Simulation summary

compound  symmetry  case  functional  remark  result
SiO2(101) (α-cristobalite, single SiOH: 4.9 nm⁻²)  -  Ga atom (in C2H7GaN; bonded to N and C, and to 2 O of the surface) of the adsorbed product of the step O-GaEt2* + NH3 → O-GaEt(NH2)* + C2H6 (earlier: GaEt3 binds at O-H and loses Et as C2H6), coverage 0.61 × 10¹⁴ cm⁻²  PBEsol ΔSCF on r²SCAN+rVV10 geometries  not checked against measurements; the product may have lower forms  Ga 2p3/2 XPS binding-energy shift referenced to Ga bonded to 3 C in gaseous Ga(C2H5)3 0.70 eV
monoclinic HfO2  P21/c  Mg on Hf's site next to Ti on Hf's site, net spin 0 μB at charge -2 and 1 μB at charge -3  r²SCAN + one-dimensional multiphonon theory with HSE06 coupling  the pair isn't bound at some charges; such values missed their lab check badly, and real capture can be far faster  direct non-radiative multiphonon capture cross-section for electrons at 300 K, defect initially in charge state -2 1.8e-19 cm²
aqueous oxidation of the Si-As bond of SiF3-AsH2 (a cluster model of arsenic-doped silicon) by peracetic acid  -  1 M etchant, +3 explicit H2O, multi-step oxidation  r²SCAN-D4/SMD//B3LYP-D4  this method missed its lab check  free energy of activation ΔG_act (25 °C, max. rise from reactants or any prior minimum) 32.5 kJ/mol; log10 of the per-bond transition state theory rate in s⁻¹ at 25 °C in 1 M etchant 7.1
reaction Ru(CH2CHCH2)2(cod)* → Ru(CH2CHCH2)2* + cod* on Ru(0001) precovered with 10.1 H per nm²  -  1.59 nm² cell, cod: 1,5-cyclooctadiene  harmonic transition-state theory on optB88-vdW//rev-vdW-DF2  the same calculation in rev-vdW-DF2 missed its lab check on clean surfaces' barriers; the search may have missed a lower arrangement of the layer; DFT didn't follow the whole path; may be too fast, as any rise to the separated fragments isn't counted  log10 of the forward rate constant in s⁻¹ at 200 °C -3.8; log10 of the forward rate constant in s⁻¹ at 300 °C -0.7; log10 of the forward rate constant in s⁻¹ at 400 °C 1.5; base-10 logarithm of the reaction probability per incident gas molecule at 300 °C, if not blocked by the layer -6.2
bare Cu(111)  -  N atom (in C4H12N2Ti; bonded to 2 C and Ti; one of 2 alike) of the adsorbed product of the step Ti(NMe2)3* → Ti(NMe2)2* + NMe2* (earlier: Ti(NMe2)4 dissociates at its bond to NMe2), coverage 1.14 per nm²  PBEsol ΔSCF on r²SCAN+rVV10 geometries  not checked against measurements; the product may have lower forms; the hole is probably overscreened in this small cell  N 1s binding energy shift with respect to N bound to 2 C and one Ti in gas-phase TDMAT (work function of the adsorbate-free surface added) 0.15 eV
amorphous In-Ga-Zn oxide (In:Ga:Zn = 1:3:6)  -  O atom (bonded to 2 Ga and 1 Zn; 1.87 Å from the defect) at an O vacancy holding two H (charge +2; as one H on metal and a hydroxyl; the missing O was bonded to 1 Ga and 3 Zn; nearest metals Ga at 1.6 Å, Zn at 2.1 Å, Zn at 2.1 Å, Zn at 2.6 Å and In at 3.4 Å)  LAK on r²SCAN geometries  such values missed their lab check; a learned potential made the glass  ¹⁷O quadrupolar coupling constant C_Q 3.51 MHz
Si0.5Ge0.5(100) with each Si–Ge dimer capped by OH at Si and H at Ge, alternating sides along the row  -  etch step (*Ge)2(*GeH)Si(OH) + HF(g) + HF(g) → (*Ge)(*GeH)SiF(OH) + *GeH + HF(g) (HF breaking the Si-Ge back bond, with a second HF as the proton's relay), at the Si atom initially bonded to one O (1.66 Å) and three Ge (2.39, 2.39, 2.46 Å), 2.39 Å bond cleaved, 1.22 nm² surface cell  r²SCAN+rVV10  not checked against measurements; a better way to the gas may need less; one random arrangement of the alloy  E_des of the gaseous product 0.38 eV
monoclinic ZrO2  P21/c  F on O's site next to Si on Zr's site, charge 0, spin 1/2, on the O site with 4 Zr at a mean 2.21 Å, about C1 symmetry, nucleus: F with 3 Zr at 2.21 to 2.33 Å and 1 O at 2.48 Å, part of the defect, 2.76 Å from the atom with the most spin  DD-PBE0 on HSE06 geometries  this charge is never the stable one  isotropic ¹⁹F hyperfine coupling constant 282 MHz; anisotropic hf coupling A_aniso of ¹⁹F (A∥ = A_iso + 2A_aniso) 31.7 MHz; local spin population from Voronoi analysis 0.050 electrons
4H-SiC  -  F–Sc defect pair (F_i–Sc_Si), 4H polytype, 0 charge state, C1 symmetry  PBEsol at r²SCAN's lattice  -  F–C bond length at the defect 1.430 Å
antipolar Pbca polymorph of ZrO2 containing 6.25% aluminum in its cation sublattice and 3.12% hydrogen in its anion sublattice  -  zero pressure, one Zr30Al2O62H2 SQS  r2SCAN  not checked against measurements  shortest axis of the pseudocubic unit cell 5.026 Å; length of the middle pseudocubic axis 5.060 Å; largest of the three pseudocubic cell lengths 5.235 Å
diamond-cubic Ge  Fd-3m  N–C defect pair (N_Ge–C_Ge), at the measured lattice, charge -3, C1 symmetry, atom: the defect's C, with 1 N and 2 Ge as neighbours  r2SCAN  -  highest single-atom vibrational wavenumber with all other atoms frozen 1212 cm^-1; Einstein-oscillator wavenumber ν̃_E for one atom vibrating along its second-stiffest axis in an otherwise rigid lattice 561 cm^-1; single-atom vibrational frequency in the softest direction with all other atoms frozen 389 cm^-1
H-terminated In0.5Ga0.5P(001) with 2×2 periodicity  -  band of the antisymmetric C-H stretch of CH3 bonded to Zn (2 modes per cell) at the reacting site after the step Zn(CH3)2(g) + H* → ZnCH3* + CH4(g) (at a surface P atom; with one H on each dimer), 1.3 nm² per periodic cell  rev-vdW-DF2  the product may have lower forms  mean harmonic wavenumber weighted by IR intensity 3036 cm^-1
an extra Bi atom in amorphous La2O3  -  Fermi level at mid-gap  HSE06 on r²SCAN geometries  not checked against measurements; a learned potential made the glass; this method may prefer other sites  thermodynamically stable charge state 1 e
a single Ir adatom on monolayer h-BN  -  -  transition-state theory on r²SCAN+rVV10  this method missed its lab check on barriers; the search for paths was incomplete; functionals disagree on its spin  per-path rate constant for hopping in the lowest-barrier direction at 25 °C 3.7e+09 s⁻¹; per-path rate constant for hopping in the lowest-barrier direction at 100 °C 1.4e+10 s⁻¹; per-path rate constant for hopping in the lowest-barrier direction at 250 °C 6.5e+10 s⁻¹
zinc-blende GaP  F-43m  interstitial As diffusion, path: the lowest for long-range travel, charge +1  r2SCAN  a rival form or path lies close; not checked against measurements  ΔP_min, lowest principal value of the transition-state elastic dipole tensor less the orientational average of the ground-state one (P > 0 for expansion) -8.0 eV; intermediate principal component of the activation elastic dipole, saddle point minus orientation-averaged ground state (positive if it expands the crystal) -2.1 eV; maximum eigenvalue of the elastic dipole difference P_saddle − ⟨Pgs⟩, with ⟨ ⟩ the average over orientations (positive = expansive) 7.6 eV
tetragonal RuO2  P42/mnm  interstitial F diffusion, F adjacent to 3 Ru and 4 O at the highest saddle of the three-dimensional diffusion path, with host O shifted out of lattice positions  r2SCAN  run without spin, though r2SCAN would give the crystal moments  F Bader charge -0.66 e; F Bader volume 9.4 Å³
indium replacing one host atom in the outermost plane of the molybdenum (111) surface  -  -  RPBE on rescaled rev-vdW-DF2 geometries  the same calculation in rev-vdW-DF2 missed its lab check on pure metals  substitutional impurity formation energy (μ_In set by gaseous InH3 minus 3/2 H2, μ_Mo by bulk solid Mo) -2.87 eV; impurity segregation energy, E(this site) − E(same site type 5.2 Å deep) -2.72 eV
reaction Ni(dmap)2(g) + CH3CH(CH3)OH(g) → Ni(s) + CH3C(CH3)O(g) + 2 HCN(g) + 2 CO(g) + 6 CH4(g)  -  dmap: 1-dimethylamino-2-propoxide  rev-vdW-DF2  this method missed its lab check, putting depositions too far uphill  reaction energy without zero-point or thermal corrections 2.84 eV; ΔrG at 200 °C, pi = 1 bar for every gas -5.01 eV; ΔrG at 300 °C, pi = 1 bar for every gas -6.45 eV; ΔrG at 400 °C, pi = 1 bar for every gas -7.88 eV
anatase (TiO2)  -  Mn substituting for Ti, N↑ − N↓ equivalent to 2 μB at q = +1 and 3 μB at q = 0  DD-r²SCAN  the same atoms are lower as another defect; the spin is unsure; may be a broken-symmetry spin state; from an extrapolated curve; such values missed their lab check  structural relaxation energy of the q = +1 state from the atomic positions of the q = 0 state 1.21 eV; Huang–Rhys factor in charge state +1, starting from the geometry of charge state 0 28
surface reaction Si2H6* + F* → SiH3SiH2* + HF* on an Mo/Si-terminated tetragonal MoSi2(110) slab  -  -  rev-vdW-DF2  -  transition-state Si–H bond length for the bond being broken 1.80 Å; H-F bond length in the transition state (forming bond) 1.23 Å; magnitude of the imaginary vibrational wavenumber at the saddle point, slab kept rigid 944 cm^-1; q_Bader(ads) at the TS -0.87 e; ΔZPE‡ (forward) -0.13 eV
(2×1) Si(100) with one fluorine atom chemisorbed on each atom of the surface dimers  -  etch step (*Si)2(*SiF)SnF + HF(g) → (*Si)2SnF2 + *SiHF (HF breaking the Sn-Si dimer bond; Sn in place of the reacting Si atom), A_cell = 1.18 nm²  RPBE//r²SCAN+rVV10  not checked against measurements  reactant adsorption energy (negative if bound) -0.19 eV
normal As-As bond close to the interface between Al2O3 and the As-terminated In0.5Ga0.5As(001) surface  -  in In0.5Ga0.5As, 1.2 Å from the lower As-terminated In0.5Ga0.5As(001)/Al2O3 interface (no. 2)  HISS  one site in one model; one charge is only metastable; a lower state of another sort isn't counted; includes a wider rearrangement of the stack; the same calculation in HSE06 missed its lab check  thermodynamic charge transition level ε(+1/0) referenced to the In0.5Ga0.5As valence band maximum -0.06 eV
zircon-type HfSiO4  -  Ti–La defect pair (Ti_Hf–La_Hf), charge +1, spin 1, about C1 symmetry, nucleus: O with 1 Si at 1.66 Å and 2 Hf at 2.20 to 2.29 Å, 8.21 Å from the atom with the most spin  HSE06  -  Fermi contact hyperfine coupling a_iso of ¹⁷O -27.3 MHz; A_dip(¹⁷O) (A∥ = A_iso + 2A_dip) -29.7 MHz; local spin population from Voronoi analysis 0.355 electrons; s contribution to the site's PAW-sphere spin magnetisation 0.009 electrons; net p-electron spin within the atom's projector augmented-wave sphere 0.307 electrons
rhombohedral LaAlO3  R-3c  Mg substituting for Al, N↑ − N↓ equivalent to 3 μB at q = +2 and 2 μB at q = +1  DD-r²SCAN  -  charge-state transition level (+2/+1) referenced to the VBM 0.52 eV; charge-state transition level (+2/+1) under the CBM 5.73 eV